BaCdSb2 (I4/mmm): calculated and measured properties

Lattice constant c. Calculations give 23.96 Å with DFT (PBEsol) and 24.83 Å with DFT (PBE). Experiment gives 24.16 Å (SrZnBi2 type, single crystal, X-ray diffraction).

Density. Calculations give 6.44 g/cm³ with r²SCAN+rVV10, 6.208 g/cm³ with DFT (PBE), 6.31 g/cm³ with DFT (r2SCAN), 6.64 g/cm³ with HSEsol and 6.677 g/cm³ with DFT (PBEsol). In the lab it is 6.56 g/cm³ (SrZnBi2 type, single crystal, X-ray density, X-ray diffraction).

Lattice constant a. Calculations give 4.526 Å with DFT (PBEsol) and 4.604 Å with DFT (PBE). Measurements give 4.558 Å (SrZnBi2 type, single crystal, X-ray diffraction).